First-principles data

PBEsol gives a sheet of AmOBr (+0.75% biaxial strain in its plane) (remark: without LO-TO splitting) a highest phonon wavenumber at q = 0 (without LO–TO splitting) of 461 cm-1. TASK predicts that hexagonal La2O3 [P-3m1] (+2.4% shear strain between [0001] and [1-100]) (remark: doubtful) has an electron band mass of 1.53 m_e. PBEsol predicts that MgCo2AsP [I4mm, #107] has an a of 3.810 angstrom, a unit-cell parameter c of 9.317 angstrom, a ρ_calc of 6.091 g cm⁻³ and a mean distance to the closest neighbouring atom of 2.341 angstrom. LDA predicts that Pt3ZrO [Pm-3m, #221] has a cell volume per atom of 15.0 Å3/atom. LDA predicts that BiTaO4 [P2/c] (remark: doubtful: it includes the strain energy of another functional's geometry) has an enthalpy of formation of -2.54 eV per atom. PBEsol+DMFT predicts that Hf2Mn3Fe [R-3m, #166] has a largest paramagnetic-state d-shell local moment at long times of 0.833 μB, a largest instantaneous d-electron local moment of 2.180 μB and a m*/m_band of 1.857. MS1 gives TiV2AlC2 [P63/mmc] a DOS near EF (about ±0.4 eV) of 0.399 states/eV per atom. PBEsol gives TiNbCo4Ag2 [P-4m2] an enthalpy of formation of 0.06 eV per atom. vdW-DF2 predicts that C5H10N2O5 [C2/c, #15] (at 1.5 GPa) (remark: doubtful) has a directionally averaged hole effective mass (harmonic mean) of 7.543 m_e. PBEsol gives CsK2I3 [P-3m1, #164] an elastic tensor component C13 of 9.46 GPa, an elastic tensor component C33 of 15.90 GPa, an elastic tensor component C44 of 9.33 GPa, an isotropic Poisson ratio (VRH) of 0.292, a vL (polycrystal) of 2.312 km s⁻¹ and a polycrystalline transverse sound velocity of 1.252 km s⁻¹. EAM (force field) predicts that TaTiCo3Cu [R3m, #160] (+1.6% uniaxial strain along [0001]) has a cell volume per atom of 13.2 Å3/atom. PBEsol predicts that Li5NBr2 [Immm, #71] (+3% biaxial strain in the (001) plane, other dimensions held) has a calculated minimum direct band gap of 2.163 eV. HSE06 gives MgBe3Ge4P8 [C2, #5] (-1.5% biaxial strain in the (001) plane) an a of 7.361 angstrom, a cell parameter along the b axis of 10.41 angstrom, a unit-cell parameter c of 7.545 angstrom, a ρ_calc of 3.385 g cm⁻³, a mean distance to the closest neighbouring atom of 2.210 angstrom and a minimum distance from P to its nearest neighbors of 2.126 angstrom. r2SCAN predicts that InSnSb [P63mc, #186] has an a of 4.294 angstrom, a unit-cell parameter c of 11.18 angstrom, a ρ_calc of 6.607 g cm⁻³ and a mean distance to the closest neighbouring atom of 3.042 angstrom. TPSS predicts that VRe7 [P4/mmm] (remark: doubtful: it includes the strain energy of another functional's geometry) has an enthalpy of formation of 0.11 eV per atom. PBEsol gives La2Pt8NiPd [P6/mmm] a cell volume per atom of 17.8 Å3/atom.